Lu4Zr3O12 (P1) by r2SCAN -> band edge's slope at 300 K (conduction edge at a fixed lattice) -0.43 meV/K, band edge's zero point shift (conduction edge at a fixed lattice) -386 meV, band edge's shift at 300 K (conduction edge at a fixed lattice) -453 meV
Ca2ZnN2 (I4/mmm) by r2SCAN -> band edge's slope at 300 K (conduction edge at a fixed lattice) -0.18 meV/K, band edge's zero point shift (conduction edge at a fixed lattice) -120 meV, band edge's shift at 300 K (conduction edge at a fixed lattice) -148 meV
MgSb2O4 (P42/mbc) by r2SCAN -> band edge's slope at 300 K (conduction edge at a fixed lattice) -0.27 meV/K, band edge's zero point shift (conduction edge at a fixed lattice) -165 meV, band edge's shift at 300 K (conduction edge at a fixed lattice) -205 meV
AgAlSi3O8 (P-1) by r2SCAN -> band edge's slope at 300 K (conduction edge at a fixed lattice) -0.32 meV/K, band edge's zero point shift (conduction edge at a fixed lattice) -197 meV, band edge's shift at 300 K (conduction edge at a fixed lattice) -258 meV